{"formula": "the reaction WO2Cl2* + Si* → WO2Cl* + SiCl* on W(110)", "xc": "rev-vdW-DF2", "r(W···Cl) of the scissile bond in the transition structure [Å]": 2.90, "length of the forming Cl-Si bond in the transition state [Å]": 2.29, "magnitude of the imaginary frequency at the transition state in the rigid-slab approximation [cm^-1]": 89, "Q_ads^TS (Bader, net) [e]": -1.44, "ZPE(TS) − ZPE(reactant state) [eV]": 0.00}
{"formula": "reaction WO2Cl2* + SiCl3* → WO2Cl* + SiCl4* on the Si-terminated tetragonal WSi2(112) surface", "xc": "rev-vdW-DF2", "remark": "a lower path, on which other bonds change too, may exist; a much lower path may exist; further bonds break past the saddle", "r(W···Cl) of the scissile bond in the transition structure [Å]": 3.47, "length of the forming Cl-Si bond in the transition state [Å]": 2.66, "magnitude of the imaginary frequency at the transition state in the rigid-slab approximation [cm^-1]": 114, "Q_ads^TS (Bader, net) [e]": -1.98, "ZPE(TS) − ZPE(reactant state) [eV]": -0.03}